Simulation summary

compound	system	functional	remark	result
non-crystalline In–Ga–Zn oxide with [In]:[Ga]:[Zn] = 1:2:1	O atom (neighbours Ga at 1.83 Å (which has 4 O), In at 2.10 Å (6 O), In at 2.14 Å (5 O)), defect-free, melt-quenched sample 4, broadened by 1 eV, energy scale aligned to the experimental peak of ZnO	r2SCAN with a full core hole	not checked against measurements; a learned potential made the glass	oxygen K-edge photoabsorption cross section at peak 1 of 4 1.03 Mb; σ_abs at O K-edge peak 2 of 4 0.71 Mb; O K-edge absorption cross section at the 3rd of 4 peaks 0.43 Mb; absolute height of the 4th of 4 oxygen K-edge XAS peaks 0.40 Mb
non-crystalline In–Ga–Zn oxide with [In]:[Ga]:[Zn] = 5:1:3	O atom (neighbours Ga at 1.86 Å (which has 4 O), Zn at 1.90 Å (4 O), Zn at 1.94 Å (4 O)), defect-free, melt-quenched sample 2, broadened by 1 eV, energy scale aligned to the experimental peak of ZnO	r2SCAN with a full core hole	not checked against measurements; a learned potential made the glass	oxygen K-edge photoabsorption cross section at peak 1 of 3 1.05 Mb; σ_abs at O K-edge peak 2 of 3 0.97 Mb; O K-edge absorption cross section at the 3rd of 3 peaks 0.41 Mb
amorphous InGaZnO4 generated with a cooling rate of 3 K/ps	O atom (neighbours Zn at 1.92 Å (which has 4 O), Zn at 1.96 Å (4 O), In at 2.27 Å (5 O), In at 2.27 Å (6 O); 2.49 Å from the defect) at an O vacancy (charge +2; the missing O was bonded to 2 In and 1 Zn; nearest metals In at 2.2 Å, Zn at 2.5 Å, Ga at 2.9 Å, In at 3.4 Å and Zn at 3.5 Å), broadening = 1 eV, energy calibrated to expt. ZnO peak	r2SCAN with half a core hole	not checked against measurements; a learned potential made the glass	oxygen K-edge photoabsorption cross section at peak 1 of 4 1.02 Mb; σ_abs at O K-edge peak 2 of 4 0.93 Mb; O K-edge absorption cross section at the 3rd of 4 peaks 0.76 Mb; absolute height of the 4th of 4 oxygen K-edge XAS peaks 0.80 Mb
non-crystalline In–Ga–Zn oxide with [In]:[Ga]:[Zn] = 1:3:6	O atom (neighbours Ga at 1.86 Å (which has 4 O), Zn at 1.95 Å (4 O), Zn at 2.00 Å (3 O), Zn at 2.24 Å (4 O); 2.69 Å from the defect) at an O vacancy (charge 0; the missing O was bonded to 4 Zn; nearest metals Zn at 1.6 Å, Zn at 1.7 Å, Zn at 1.8 Å, Zn at 1.9 Å and Zn at 2.7 Å), broadening = 1 eV, energy calibrated to expt. ZnO peak	r2SCAN with a full core hole	not checked against measurements; a learned potential made the glass	oxygen K-edge photoabsorption cross section at peak 1 of 3 1.31 Mb; σ_abs at O K-edge peak 2 of 3 0.79 Mb; O K-edge absorption cross section at the 3rd of 3 peaks 0.48 Mb
non-crystalline In–Ga–Zn oxide with [In]:[Ga]:[Zn] = 2:1:1	O atom (neighbours Zn at 1.92 Å (which has 4 O), In at 2.12 Å (5 O), In at 2.14 Å (6 O), In at 2.56 Å (6 O)), defect-free, melt-quenched sample 2, broadened by 1 eV, energy scale aligned to the experimental peak of ZnO	LAK with a full core hole on r2SCAN geometries	not checked against measurements; a learned potential made the glass	oxygen K-edge photoabsorption cross section at peak 1 of 3 0.83 Mb; σ_abs at O K-edge peak 2 of 3 0.77 Mb; O K-edge absorption cross section at the 3rd of 3 peaks 0.65 Mb
In-Zn-O in the amorphous phase (In:Zn at. ratio 1:3)	O atom (neighbours Zn at 1.96 Å (which has 4 O), Zn at 2.05 Å (4 O), In at 2.07 Å (5 O), Zn at 2.36 Å (5 O), Zn at 2.44 Å (5 O)), defect-free, melt-quenched sample 2, broadened by 1 eV, energy scale aligned to the experimental peak of ZnO	r2SCAN with half a core hole	not checked against measurements; a learned potential made the glass	oxygen K-edge photoabsorption cross section at peak 1 of 4 1.00 Mb; σ_abs at O K-edge peak 2 of 4 1.03 Mb; O K-edge absorption cross section at the 3rd of 4 peaks 0.47 Mb; absolute height of the 4th of 4 oxygen K-edge XAS peaks 0.46 Mb
amorphous In-Ga-Zn oxide (In:Ga:Zn = 4:2:3)	O atom (neighbours In at 2.07 Å (which has 5 O), In at 2.13 Å (5 O), In at 2.16 Å (6 O)), defect-free, quenched sample 3, rearranged to a lower form, 1 eV broadening, energy scale calibrated to ZnO's measured peak	r2SCAN with half a core hole	not checked against measurements; a learned potential made the glass	oxygen K-edge photoabsorption cross section at peak 1 of 3 1.30 Mb; σ_abs at O K-edge peak 2 of 3 0.71 Mb; O K-edge absorption cross section at the 3rd of 3 peaks 0.48 Mb
non-crystalline In–Ga–Zn oxide with [In]:[Ga]:[Zn] = 1:1:4	O atom (neighbours Ga at 1.86 Å (which has 4 O), Zn at 2.07 Å (4 O), Zn at 2.09 Å (4 O), In at 2.19 Å (5 O); 2.15 Å from the defect) at an O vacancy (charge 0; the missing O was bonded to 1 In, 1 Ga and 1 Zn; nearest metals In at 1.9 Å, Zn at 2.0 Å, Ga at 2.0 Å, Zn at 3.2 Å and Zn at 3.3 Å), broadening = 1 eV, energy calibrated to expt. ZnO peak	r2SCAN with half a core hole	not checked against measurements; a learned potential made the glass; it may ionize in a larger cell	oxygen K-edge photoabsorption cross section at peak 1 of 3 1.17 Mb; σ_abs at O K-edge peak 2 of 3 0.72 Mb; O K-edge absorption cross section at the 3rd of 3 peaks 0.79 Mb
non-crystalline In–Ga–Zn oxide with [In]:[Ga]:[Zn] = 4:1:1	mean spectrum of 8 random O atoms, defect-free, melt-quenched sample 1, broadened by 1 eV, energy scale aligned to the experimental peak of ZnO	r2SCAN with half a core hole	not checked against measurements; a learned potential made the glass	oxygen K-edge photoabsorption cross section at peak 1 of 2 0.94 Mb; σ_abs at O K-edge peak 2 of 2 0.90 Mb
amorphous In-Ga oxide (In:Ga = 1:1)	O atom (neighbours Ga at 1.85 Å (which has 5 O), In at 2.01 Å (5 O), In at 2.25 Å (6 O)), defect-free, quenched sample 1, 1 eV broadening, energy scale calibrated to ZnO's measured peak	r2SCAN with a full core hole	not checked against measurements; a learned potential made the glass	oxygen K-edge photoabsorption cross section at peak 1 of 5 0.78 Mb; σ_abs at O K-edge peak 2 of 5 1.02 Mb; O K-edge absorption cross section at the 3rd of 5 peaks 0.61 Mb; absolute height of the 4th of 5 oxygen K-edge XAS peaks 0.57 Mb; absolute height of the 5th of 5 oxygen K-edge XAS peaks 0.40 Mb
non-crystalline In–Ga–Zn oxide with [In]:[Ga]:[Zn] = 10:1:1	O atom (neighbours Ga at 1.87 Å (which has 4 O), In at 2.11 Å (4 O), In at 2.15 Å (5 O); 2.5 Å from the defect) at an O vacancy (charge 0; the missing O was bonded to 3 In; nearest metals In at 1.8 Å, In at 2.3 Å, In at 2.3 Å, In at 3.1 Å and In at 3.6 Å), broadening = 1 eV, energy calibrated to expt. ZnO peak	r2SCAN with a full core hole	not checked against measurements; a learned potential made the glass; it may ionize in a larger cell	oxygen K-edge photoabsorption cross section at peak 1 of 3 0.92 Mb; σ_abs at O K-edge peak 2 of 3 0.91 Mb; O K-edge absorption cross section at the 3rd of 3 peaks 0.35 Mb
amorphous Ga2O3	O atom (neighbours Ga at 1.84 Å (which has 4 O), Ga at 1.90 Å (5 O), Ga at 1.91 Å (3 O); 3.06 Å from the defect) at an O vacancy (charge 0; the missing O was bonded to 3 Ga; nearest metals Ga at 1.5 Å, Ga at 1.7 Å, Ga at 2.2 Å, Ga at 3.3 Å and Ga at 3.5 Å), 1 eV broadening, energy scale calibrated to ZnO's measured peak	r2SCAN with a full core hole	not checked against measurements; a learned potential made the glass	oxygen K-edge photoabsorption cross section at peak 1 of 4 0.94 Mb; σ_abs at O K-edge peak 2 of 4 1.00 Mb; O K-edge absorption cross section at the 3rd of 4 peaks 0.49 Mb; absolute height of the 4th of 4 oxygen K-edge XAS peaks 0.32 Mb
non-crystalline In–Ga–Zn oxide with [In]:[Ga]:[Zn] = 1:1:2	O atom (neighbours Zn at 1.90 Å (which has 3 O), Zn at 1.98 Å (4 O), Zn at 2.00 Å (4 O), In at 2.24 Å (6 O); 2.55 Å from the defect) at an O vacancy (charge +2; the missing O was bonded to 2 In and 2 Zn; nearest metals Zn at 2.1 Å, In at 2.1 Å, In at 2.5 Å, Zn at 2.7 Å and Zn at 3.3 Å), broadening = 1 eV, energy calibrated to expt. ZnO peak	LAK with a full core hole on r2SCAN geometries	not checked against measurements; a learned potential made the glass	oxygen K-edge photoabsorption cross section at peak 1 of 3 0.91 Mb; σ_abs at O K-edge peak 2 of 3 0.71 Mb; O K-edge absorption cross section at the 3rd of 3 peaks 0.48 Mb
non-crystalline In–Ga–Zn oxide with [In]:[Ga]:[Zn] = 3:1:2	O atom (neighbours Ga at 1.79 Å (which has 4 O), Zn at 1.94 Å (4 O), Zn at 2.05 Å (4 O)), defect-free, melt-quenched sample 4, broadened by 1 eV, energy scale aligned to the experimental peak of ZnO	r2SCAN with a full core hole	not checked against measurements; a learned potential made the glass	oxygen K-edge photoabsorption cross section at peak 1 of 2 1.05 Mb; σ_abs at O K-edge peak 2 of 2 0.93 Mb
non-crystalline In–Ga–Zn oxide with [In]:[Ga]:[Zn] = 1:3:2	O atom (neighbours Ga at 1.88 Å (which has 4 O), Ga at 1.90 Å (4 O), Ga at 1.99 Å (5 O); 3.3 Å from the defect) at an O vacancy (charge +2; the missing O was bonded to 1 In, 1 Ga and 1 Zn; nearest metals Zn at 2.4 Å, In at 2.5 Å, Ga at 2.8 Å, Zn at 3.1 Å and Zn at 3.3 Å), broadening = 1 eV, energy calibrated to expt. ZnO peak	LAK with a full core hole on r2SCAN geometries	not checked against measurements; a learned potential made the glass	oxygen K-edge photoabsorption cross section at peak 1 of 3 1.22 Mb; σ_abs at O K-edge peak 2 of 3 0.58 Mb; O K-edge absorption cross section at the 3rd of 3 peaks 0.63 Mb
In-Zn-O in the amorphous phase (In:Zn at. ratio 1:1)	O atom (neighbours Zn at 1.95 Å (which has 4 O), Zn at 1.97 Å (5 O), Zn at 2.16 Å (5 O), In at 2.17 Å (6 O)), defect-free, melt-quenched sample 3, broadened by 1 eV, energy scale aligned to the experimental peak of ZnO	r2SCAN with half a core hole	not checked against measurements; a learned potential made the glass	oxygen K-edge photoabsorption cross section at peak 1 of 3 0.86 Mb; σ_abs at O K-edge peak 2 of 3 0.89 Mb; O K-edge absorption cross section at the 3rd of 3 peaks 0.89 Mb
amorphous In-Ga-Zn oxide (In:Ga:Zn = 2:1:2)	O atom (neighbours In at 2.09 Å (which has 5 O), In at 2.15 Å (6 O), In at 2.24 Å (6 O)), defect-free, quenched sample 3, 1 eV broadening, energy scale calibrated to ZnO's measured peak	LAK with a full core hole on r2SCAN geometries	not checked against measurements; a learned potential made the glass	oxygen K-edge photoabsorption cross section at peak 1 of 2 0.72 Mb; σ_abs at O K-edge peak 2 of 2 1.11 Mb
In2O3 in the amorphous phase	O atom (neighbours In at 2.05 Å (which has 5 O), In at 2.09 Å (5 O), In at 2.17 Å (5 O); 2.78 Å from the defect) at an O vacancy (charge +2; the missing O was bonded to 4 In; nearest metals In at 2.1 Å, In at 2.2 Å, In at 2.9 Å, In at 3.0 Å and In at 3.9 Å), broadening = 1 eV, energy calibrated to expt. ZnO peak	r2SCAN with a full core hole	not checked against measurements; a learned potential made the glass	oxygen K-edge photoabsorption cross section at peak 1 of 4 1.20 Mb; σ_abs at O K-edge peak 2 of 4 0.77 Mb; O K-edge absorption cross section at the 3rd of 4 peaks 0.44 Mb; absolute height of the 4th of 4 oxygen K-edge XAS peaks 0.43 Mb
non-crystalline In–Ga–Zn oxide with [In]:[Ga]:[Zn] = 2:2:1	mean spectrum of 32 random O atoms, pristine structure, 1 eV smearing, energy scale set by matching the ZnO peak to experiment	LAK with a full core hole on r2SCAN geometries	not checked against measurements; a learned potential made the glass	X-ray absorption cross section at the single peak of the oxygen K edge 0.91 Mb
amorphous In-Ga-Zn oxide (In:Ga:Zn = 5:1:6)	O atom (neighbours Zn at 1.91 Å (which has 4 O), Zn at 1.98 Å (4 O), In at 2.10 Å (4 O); 1.74 Å from the defect) at an O vacancy (charge +2; the missing O was bonded to 2 In and 2 Zn; nearest metals In at 2.2 Å, Zn at 2.2 Å, Zn at 2.2 Å, In at 2.3 Å and Zn at 3.6 Å), 1 eV broadening, energy scale calibrated to ZnO's measured peak	r2SCAN with a full core hole	not checked against measurements; a learned potential made the glass; includes a lasting rearrangement of the glass	oxygen K-edge photoabsorption cross section at peak 1 of 4 0.97 Mb; σ_abs at O K-edge peak 2 of 4 0.52 Mb; O K-edge absorption cross section at the 3rd of 4 peaks 0.48 Mb; absolute height of the 4th of 4 oxygen K-edge XAS peaks 0.49 Mb
In-Ga-O in the amorphous phase (In:Ga at. ratio 3:1)	O atom (neighbours In at 1.99 Å (which has 4 O), In at 2.05 Å (5 O), In at 2.13 Å (6 O); 2.01 Å from the defect) at an O vacancy (charge +2; the missing O was bonded to 3 In; nearest metals In at 2.2 Å, In at 2.3 Å, In at 2.3 Å, In at 3.6 Å and In at 3.6 Å), broadening = 1 eV, energy calibrated to expt. ZnO peak	LAK with a full core hole on r2SCAN geometries	not checked against measurements; a learned potential made the glass	oxygen K-edge photoabsorption cross section at peak 1 of 4 0.88 Mb; σ_abs at O K-edge peak 2 of 4 0.55 Mb; O K-edge absorption cross section at the 3rd of 4 peaks 0.53 Mb; absolute height of the 4th of 4 oxygen K-edge XAS peaks 0.50 Mb